Q: What does DLPNO-CCSD(T)/CBS//B3LYP-D4 plus ωB97M-V/SMD solvation give for acid hydrolysis of the Si–O bond in the SiGe cluster model SiH2(GeH3)-OH by aqueous H3O⁺ (3 further explicit waters, etchant at 1 mol/L, associative path) (remark: this method missed its lab check; probably too high, as the hydronium must stay beside the bond)?
A: The Gibbs free energy of the reactant complex relative to the separated reactants at 25 °C is 32.3 kJ/mol, the free energy of the adduct intermediate relative to the isolated reactants at 25 °C is 52.6 kJ/mol and the relative free energy of the product complex (PC) at 25 °C, with the sum of the isolated reactants set to zero is 30.9 kJ/mol.

Q: What does HSE06 on r2SCAN geometries give for an O atom (bonded to 2 In and 2 Ga; 2.41 Å from the defect) at an O vacancy (charge +2; the missing O was bonded to 1 In and 2 Ga; nearest metals Ga at 1.8 Å, In at 2.1 Å, Ga at 2.6 Å, Ga at 3.2 Å and In at 3.3 Å) in amorphous InGaO_x (In/Ga = 1/2) (remark: such values missed their lab check; a learned potential made the glass; includes a lasting rearrangement of the glass)?
A: The NQCC C_Q for ¹⁷O is 2.43 MHz.

Q: What does DFT-r2SCAN give for Na(Ta) in B2 Ta1 (No. 191) (remark: not checked against measurements; the ideal crystal is unstable in this method)?
A: The dissolution energy of Na with elemental bulk Na and Ta as reference states is 0.79 eV.

Task: estimate the r2SCAN on HSE06 geometries result for a nearest-neighbor F(O)–Zn(Al) pair in α-Al2O3 (charge -1, spin 1/2, about C1 symmetry, nucleus: O with 3 Al at 1.81 to 1.90 Å and 1 Zn at 1.93 Å, 1.93 Å from the atom with the most spin) (remark: this charge is never the stable one; in a test radical the isotropic part was over 25% off the all-electron value).
Answer: Fermi contact hyperfine coupling a_iso of ¹⁷O -71.6 MHz and ¹⁷O anisotropic HFCC A_aniso (A∥ = A_iso + 2A_aniso) -6.81 MHz